First-principles data

| Formula | Space group | Case | Functional | Remark | Result |
|---|---|---|---|---|---|
| C2Ge2Si3 | R3m | - | PET-OMat-S (machine-learned potential) | - | formation energy from the elements 0.39 eV/atom |
| Hf3Ir2Nb3 | Pmm2 | - | r2SCAN | - | volume 18.0 Å3/atom |
| Ba2Cu3NiSi2 | P3m1 | - | PBEsol | - | computed band gap E_g 0.00 eV |
| ordered Ba0.75Ca0.25S | Pmma | - | SevenNet-l3i5 (machine-learned potential) | - | volume 31.5 Å3/atom |
| AlCu3Ni | I4mm | - | PBEsol | doubtful: the cell is unstable against strain in DFT | elastic modulus C11 151.0 GPa; elastic modulus C12 190.0 GPa; elastic modulus C13 143.4 GPa; elastic modulus C33 213.0 GPa; elastic modulus C44 112.4 GPa |
| Co5Ru4 | I4/mmm | - | r2SCAN | - | bulk modulus 226 GPa |
| HfMo2N4V | P3m1 | +0.5% biaxial strain in the (0001) plane | r2SCAN | doubtful: the average over energy may be far from the value at the Fermi level itself, and can even change the other way | electronic DOS in a window of about ±0.2 eV centered on the Fermi energy 0.450 states/eV per atom |
| B2FeInO6 | R-3 | spins parallel | PBEsol | - | volume 9.7 Å3/atom |